Relaxed structures from a DFT study of these cases:
- a 2-atom Nb cluster on TiN(111), with a full layer of O in the places of the next N
- a single Nb adatom on TiN(111), with a full layer of O in the places of the next N
- a 3-atom Nb cluster on TiN(111), with a full layer of O in the places of the next N
- a 4-atom Nb cluster on TiN(111), with a full layer of O in the places of the next N
- a 5-atom Nb cluster on TiN(111), with a full layer of O in the places of the next N
- a 6-atom Nb cluster on TiN(111), with a full layer of O in the places of the next N

They can include metastable forms and reference structures, such as a clean host or a free molecule. Learned potentials proposed many of the starting structures, and made any amorphous part.

A slab (N36Nb6O24Ti48), relaxed in PBEsol with the first 48 atoms held:
114
Lattice="10.3475 0 0 -5.1737 8.9612 0 0 0 27.7" pbc="T T F"
O 1.725 0 2
O 6.898 0 2
O -0.862 1.494 2
O 4.311 1.494 2
O 1.725 2.987 2
O 6.898 2.987 2
O -0.862 4.481 2
O 4.311 4.481 2
O -3.449 5.974 2
O 1.725 5.974 2
O -0.862 7.468 2
O 4.311 7.468 2
Ti 3.449 0 2.95
Ti 8.623 0 2.95
Ti 0.862 1.494 2.95
Ti 6.036 1.494 2.95
Ti -1.725 2.987 2.95
Ti 3.449 2.987 2.95
Ti 0.862 4.481 2.95
Ti 6.036 4.481 2.95
Ti -1.725 5.974 2.95
Ti 3.449 5.974 2.95
Ti -4.312 7.468 2.95
Ti 0.862 7.468 2.95
N 0 0 4.17
N 5.174 0 4.17
N 2.587 1.494 4.17
N 7.761 1.494 4.17
N 0 2.987 4.17
N 5.174 2.987 4.17
N -2.587 4.481 4.17
N 2.587 4.481 4.17
N 0 5.974 4.17
N 5.174 5.974 4.17
N -2.587 7.468 4.17
N 2.587 7.468 4.17
Ti 1.725 0 5.389
Ti 6.898 0 5.389
Ti -0.862 1.494 5.389
Ti 4.311 1.494 5.389
Ti 1.725 2.987 5.389
Ti 6.898 2.987 5.389
Ti -0.862 4.481 5.389
Ti 4.311 4.481 5.389
Ti -3.449 5.974 5.389
Ti 1.725 5.974 5.389
Ti -0.862 7.468 5.389
Ti 4.311 7.468 5.389
N 3.458 0.005 6.6
N 0.863 1.488 6.599
N 6.04 1.492 6.604
N 3.449 2.989 6.6
N 8.619 2.985 6.598
N 0.864 4.482 6.598
N 6.03 4.487 6.597
N -1.726 5.98 6.597
N 3.444 5.975 6.604
N 0.869 7.47 6.601
N 6.028 7.466 6.605
N 3.445 8.954 6.607
Ti 10.34 0.007 7.817
Ti 2.58 1.496 7.807
Ti 7.77 1.487 7.821
Ti 0.001 2.984 7.802
Ti 5.178 2.99 7.822
Ti -2.592 4.489 7.796
Ti 2.584 4.476 7.83
Ti -0.003 5.982 7.814
Ti 5.157 5.971 7.831
Ti -2.593 7.481 7.812
Ti 0.014 8.957 7.831
Ti 2.585 7.463 7.854
N 4.33 1.49 9.031
N 9.483 1.477 9.026
N 1.724 2.98 9.023
N 6.889 2.987 9.019
N -0.873 4.499 8.999
N 4.289 4.492 9.032
N 1.729 5.984 9.044
N 6.888 5.983 9.022
N -0.841 7.458 9.021
N -3.443 8.946 9.017
N 6.905 0.005 9.061
N 4.307 7.466 9.064
Ti 0.879 1.453 10.135
Ti 8.607 2.997 10.107
Ti 0.861 4.513 10.141
Ti 3.499 2.999 10.198
Ti 5.962 4.48 10.206
Ti -1.736 6.026 10.199
Ti -1.67 8.902 10.194
Ti 6.048 1.493 10.27
Ti 3.444 5.972 10.277
Ti 6.041 7.447 10.251
Ti 0.887 7.489 10.263
Ti 3.428 8.942 10.262
O 5.175 0.005 11.247
O 2.64 1.422 11.23
O 5.179 2.985 11.235
O 7.696 4.526 11.218
O 5.181 5.972 11.248
O -2.594 7.484 11.23
O -0.005 2.975 11.263
O 2.589 7.463 11.261
O 0.035 0.035 11.381
O 7.858 1.575 11.374
O 2.489 4.38 11.362
O -0.029 5.933 11.362
Nb -1.297 2.562 12.947
Nb 1.286 3.426 12.935
Nb 2.532 1.277 13.23
Nb -2.545 4.716 13.216
Nb -0.31 5.294 13.338
Nb 0.302 0.692 13.357

A slab (N36Nb6O24Ti48), relaxed in RPBE with the first 48 atoms held:
114
Lattice="10.3475 0 0 -5.1737 8.9612 0 0 0 27.7" pbc="T T F"
O 1.725 0 2
O 6.898 0 2
O -0.862 1.494 2
O 4.311 1.494 2
O 1.725 2.987 2
O 6.898 2.987 2
O -0.862 4.481 2
O 4.311 4.481 2
O -3.449 5.974 2
O 1.725 5.974 2
O -0.862 7.468 2
O 4.311 7.468 2
Ti 3.449 0 2.95
Ti 8.623 0 2.95
Ti 0.862 1.494 2.95
Ti 6.036 1.494 2.95
Ti -1.725 2.987 2.95
Ti 3.449 2.987 2.95
Ti 0.862 4.481 2.95
Ti 6.036 4.481 2.95
Ti -1.725 5.974 2.95
Ti 3.449 5.974 2.95
Ti -4.312 7.468 2.95
Ti 0.862 7.468 2.95
N 0 0 4.17
N 5.174 0 4.17
N 2.587 1.494 4.17
N 7.761 1.494 4.17
N 0 2.987 4.17
N 5.174 2.987 4.17
N -2.587 4.481 4.17
N 2.587 4.481 4.17
N 0 5.974 4.17
N 5.174 5.974 4.17
N -2.587 7.468 4.17
N 2.587 7.468 4.17
Ti 1.725 0 5.389
Ti 6.898 0 5.389
Ti -0.862 1.494 5.389
Ti 4.311 1.494 5.389
Ti 1.725 2.987 5.389
Ti 6.898 2.987 5.389
Ti -0.862 4.481 5.389
Ti 4.311 4.481 5.389
Ti -3.449 5.974 5.389
Ti 1.725 5.974 5.389
Ti -0.862 7.468 5.389
Ti 4.311 7.468 5.389
N 3.451 0.003 6.648
N 8.626 0.002 6.645
N 0.869 1.493 6.646
N 6.031 1.501 6.648
N -1.726 2.993 6.647
N 3.448 2.982 6.647
N 0.857 4.473 6.648
N 6.043 4.481 6.646
N -1.723 5.971 6.648
N 3.452 5.973 6.645
N -4.302 7.468 6.648
N 0.855 7.468 6.645
Ti 5.186 0.005 7.882
Ti 2.59 1.491 7.912
Ti 7.762 1.495 7.873
Ti -0.014 2.96 7.911
Ti 5.16 3.014 7.911
Ti -2.583 4.483 7.913
Ti 2.588 4.48 7.872
Ti 0.012 5.97 7.881
Ti 5.178 5.977 7.881
Ti -2.56 7.468 7.916
Ti 2.581 7.468 7.862
Ti -5.17 8.959 7.882
N 1.72 0.011 9.142
N 6.894 0 9.126
N -0.853 1.503 9.138
N 4.304 1.515 9.132
N -0.87 4.459 9.132
N 4.321 4.472 9.136
N 1.721 5.975 9.124
N 6.894 5.964 9.142
N -0.853 7.468 9.137
N 4.343 7.468 9.114
N 1.721 2.987 9.156
N 6.895 2.988 9.156
Ti 8.667 0.046 10.246
Ti 3.494 5.928 10.245
Ti 3.429 0.049 10.324
Ti 6.012 1.54 10.342
Ti 0.838 4.435 10.339
Ti -1.744 5.927 10.325
Ti 0.801 7.468 10.308
Ti 0.868 1.474 10.429
Ti 3.444 2.994 10.413
Ti 8.617 2.98 10.415
Ti 6.043 4.501 10.427
Ti -4.22 7.468 10.386
O 2.585 1.501 11.406
O -0.006 2.959 11.393
O 5.166 3.02 11.391
O 7.759 4.474 11.407
O 2.655 7.466 11.423
O 7.722 1.415 11.515
O 2.55 4.555 11.512
O 5.137 6.048 11.468
O 5.136 8.887 11.467
O 5.196 0.136 11.604
O 0.024 5.838 11.602
O -2.532 7.469 11.584
Nb -0.621 7.466 12.661
Nb 1.873 6.071 13.036
Nb 1.871 8.854 13.036
Nb 4.033 7.46 13.127
Nb 0.43 7.462 15.143
Nb 2.681 7.462 15.381

A slab (N36Nb6O24Ti48), relaxed in PBEsol with the first 48 atoms held:
114
Lattice="10.3475 0 0 -5.1737 8.9612 0 0 0 27.7" pbc="T T F"
O 1.725 0 2
O 6.898 0 2
O -0.862 1.494 2
O 4.311 1.494 2
O 1.725 2.987 2
O 6.898 2.987 2
O -0.862 4.481 2
O 4.311 4.481 2
O -3.449 5.974 2
O 1.725 5.974 2
O -0.862 7.468 2
O 4.311 7.468 2
Ti 3.449 0 2.95
Ti 8.623 0 2.95
Ti 0.862 1.494 2.95
Ti 6.036 1.494 2.95
Ti -1.725 2.987 2.95
Ti 3.449 2.987 2.95
Ti 0.862 4.481 2.95
Ti 6.036 4.481 2.95
Ti -1.725 5.974 2.95
Ti 3.449 5.974 2.95
Ti -4.312 7.468 2.95
Ti 0.862 7.468 2.95
N 0 0 4.17
N 5.174 0 4.17
N 2.587 1.494 4.17
N 7.761 1.494 4.17
N 0 2.987 4.17
N 5.174 2.987 4.17
N -2.587 4.481 4.17
N 2.587 4.481 4.17
N 0 5.974 4.17
N 5.174 5.974 4.17
N -2.587 7.468 4.17
N 2.587 7.468 4.17
Ti 1.725 0 5.389
Ti 6.898 0 5.389
Ti -0.862 1.494 5.389
Ti 4.311 1.494 5.389
Ti 1.725 2.987 5.389
Ti 6.898 2.987 5.389
Ti -0.862 4.481 5.389
Ti 4.311 4.481 5.389
Ti -3.449 5.974 5.389
Ti 1.725 5.974 5.389
Ti -0.862 7.468 5.389
Ti 4.311 7.468 5.389
N 3.452 0.003 6.601
N 0.867 1.49 6.6
N 6.032 1.505 6.604
N -1.727 2.995 6.599
N 3.447 2.979 6.599
N 0.858 4.47 6.605
N 6.041 4.484 6.6
N -1.722 5.972 6.601
N 3.449 5.976 6.602
N -4.306 7.468 6.607
N 0.861 7.468 6.598
N 3.449 8.96 6.602
Ti 5.189 0.002 7.799
Ti 2.583 1.49 7.827
Ti 7.764 1.495 7.796
Ti -0.014 2.953 7.831
Ti 5.16 3.022 7.83
Ti -2.589 4.487 7.828
Ti 2.591 4.479 7.795
Ti 0.016 5.973 7.799
Ti 5.17 5.976 7.812
Ti -2.559 7.468 7.838
Ti 2.581 7.468 7.795
Ti 5.168 8.96 7.812
N 1.725 0.012 9.027
N -0.851 1.505 9.024
N 4.302 1.52 9.011
N 1.721 2.979 9.037
N 6.895 2.996 9.037
N -0.87 4.455 9.011
N 4.323 4.468 9.022
N 1.721 5.978 9.041
N 6.898 5.963 9.026
N -0.855 7.468 9.02
N 4.339 7.468 9.027
N 1.721 8.959 9.041
Ti 8.677 0.066 10.12
Ti 3.503 5.908 10.117
Ti 3.442 0.051 10.192
Ti 5.999 1.56 10.187
Ti 0.827 4.414 10.185
Ti -1.735 5.922 10.189
Ti -4.179 7.467 10.236
Ti 0.778 7.472 10.18
Ti 0.869 1.472 10.28
Ti 3.44 3.006 10.27
Ti 8.613 2.967 10.272
Ti 6.043 4.503 10.279
O 2.587 1.496 11.224
O -0.005 2.959 11.218
O 5.168 3.017 11.217
O -2.585 4.479 11.224
O 5.16 6.046 11.32
O 2.616 7.46 11.308
O 5.159 8.888 11.32
O 5.152 0.185 11.433
O 7.735 1.506 11.386
O 2.562 4.47 11.386
O -0.004 5.804 11.427
O -2.546 7.468 11.406
Nb -0.615 7.467 12.395
Nb 1.894 6.015 12.64
Nb 1.876 8.913 12.619
Nb 4.187 7.465 12.727
Nb 0.671 7.461 14.715
Nb 2.957 7.485 14.804
